Simulation summary

A Li-for-Ga substitution adjacent to a S-for-O substitution (Li_Ga–S_O) in beta-gallium(III) oxide (-2 charge state, on the oxygen site coordinated by 3 Ga at 1.84 to 1.94 Å and the gallium site coordinated by 4 O at 1.84 to 1.87 Å) was studied in r2SCAN (remark: such values missed their lab check), where its initial-state O 1s binding-energy shift from the perfect crystal (mean over 2 atoms 2.3 Å from the defect's centre, the lower in value of 2 sorts there) equals -2.04 eV, its initial-state O 1s binding-energy shift from the perfect crystal (one atom 2.3 Å from the defect's centre, the higher in value of 2 sorts there) equals -1.66 eV, its initial-state O 1s binding-energy shift from the perfect crystal (mean over 2 atoms 3.1 Å from the defect's centre) equals -0.81 eV, its initial-state O 1s binding-energy shift from the perfect crystal (mean over 2 atoms 3.9 Å from the defect's centre, the lower in value of 2 sorts there) equals -0.72 eV and its initial-state O 1s binding-energy shift from the perfect crystal (one atom 3.9 Å from the defect's centre, the higher in value of 2 sorts there) equals -0.66 eV.